Computed values

SevenNet-l3i5 (machine-learned potential) run on Mg3MoW2Rh6 in Cmmm (remark: doubtful: it relaxed to a cell whose proportions differ from the given one's by over 8%) finished: ΔH_f = -0.35 eV/atom
HSE run on MgHg₂S₃ in Cmc2₁, #36 finished: ΔH_f = -0.69 eV/atom